With LAK, we obtain for MnFe (P4/mmm) a cell volume per atom of 10.6 Å³ per atom.
With DD-r²SCANH+SOC, we obtain for Sr3Ca3SiS8 (R-3m) a calculated electronic band gap of 2.80 eV.
With HSE06, we obtain for Nb2Ni (I4/mcm) ((100) biaxial strain, ε = +1.6%) a calculated electronic band gap of 0.00 eV.
Calculations on InB3N4 (P-43m) with RPA@r²SCAN yield a mixing energy relative to BN and InN in the F-43m structure of 744.7 meV per atom.
Calculations on Ta3Te (Pm-3n) with PBEsol yield an E_form of 0.02 eV per atom.
With HSE06+D3(BJ), we obtain for digallium pentatelluride (C2/m) an electron effective mass m* of 0.33 m₀.
With LDA, we obtain for YFe2Ga2C (P4/mmm) a cell volume per atom of 12.9 Å³ per atom.
Calculations on LiK2BiI6 (R3) with PBEsol yield an E_form of -1.18 eV per atom.
With B3PW91, we obtain for GeScSbSe (P3m1) a calculated electronic band gap of 1.29 eV.
Calculations on PbMgS2 (C2/m) with r²SCAN+rVV10 yield an E_form of -1.18 eV per atom.
Calculations on Zn2SnS4 (I-42m) with r²SCAN+D3(BJ) yield a cell volume per atom of 22.0 Å³ per atom.
Calculations on HgZnSSe (P63mc) with WC (remark: doubtful: the gap is so narrow that the bands may be crossed or inverted) yield a calculated lowest direct band-gap energy E_dir of 0.066 eV.
With PBEsol, we obtain for Cd4SnGeO8 (C2/m) ((010) biaxial strain, ε = +1.5%) (remark: without LO-TO splitting) a highest-frequency Γ mode without LO–TO splitting of 602 1/cm.
Calculations on VPtGa (F-43m) with PBEsol (remark: without LO-TO splitting) yield a highest-frequency Γ mode without LO–TO splitting of 229 1/cm.
With HSE06, we obtain for D1a MoNi4 ((001) biaxial strain, ε = -1.5%) a near-Fermi-level density of states (DOS, window half-width ≈ 0.2 eV) of 0.648 states/eV per atom, an E_strained − E_unstrained of 4.225 meV per atom and a mean biaxial stress (tension positive) of -4.067 GPa.
With rVV10, we obtain for PdNb2S4Se2 (C2/m) (+1% uniaxial strain along [010]) a cell volume per atom of 21.0 Å³ per atom.
With BLYP, we obtain for ZrFeRhGa (F-43m) (under biaxial strain of +1.5% in the (001) plane, other dimensions fixed) a near-Fermi-level density of states (DOS, window half-width ≈ 0.2 eV) of 0.231 states/eV per atom, a mean Fermi speed of 2.457 10⁵ m/s, an E_strained − E_unstrained of 7.059 meV per atom and a mean biaxial stress (tension positive) of 4.994 GPa.
Calculations on AlGa3Se6 (P1) (at the lattice parameters of AlGa3S6) with r2SCAN (remark: without LO-TO splitting) yield a highest-frequency Γ mode without LO–TO splitting of 433 1/cm.
With PBEsol+SOC, we obtain for PrOF (P4/nmm) a total magnetic moment per atom of 0.65 μB per atom.
With HISS, we obtain for Y2ZnPt3 (R-3m) a cell volume per atom of 18.3 Å³ per atom.
Calculations on GdPd2In (Fm-3m) (+1% biaxial strain in the (001) plane) with r2SCAN yield a near-Fermi-level density of states (DOS, window half-width ≈ 0.2 eV) of 0.533 states/eV per atom, a mean Fermi speed of 6.566 10⁵ m/s, a spin polarization around the Fermi energy of 0.96 %, a maximum local spin moment of 7.116 μB, an E_strained − E_unstrained of 1.227 meV per atom and a mean biaxial stress (tension positive) of 1.095 GPa.
Calculations on BaSrCa2Si2 (Pmn21) with HSE06 yield a wavenumber of the lowest-lying optical phonon at the Brillouin zone centre (negative if imaginary) of 60.28 1/cm.
With PBEsol, we obtain for Cd2SnO4 (C2/m) (remark: doubtful) an εs of 14.9.
With r²SCAN+D3(BJ)-ATM, we obtain for CsZn2GaSe4 (I222) (remark: without LO-TO splitting) a highest-frequency Γ mode without LO–TO splitting of 341 1/cm.